DFT results

PET-OMat-S (machine-learned potential) predicts that Cu2GaAsSe4 (space group I-42m) (remark: doubtful: the cell is unstable against strain in DFT) has a shear modulus (VRH average) of 5.75 GPa, an isotropic Young's modulus in the Voigt–Reuss–Hill (VRH) scheme of 16.71 GPa, an elastic stiffness c11 of 78.50 GPa, an elastic stiffness c12 of 53.41 GPa, an elastic stiffness c13 of 49.37 GPa and an elastic stiffness c33 of 65.90 GPa.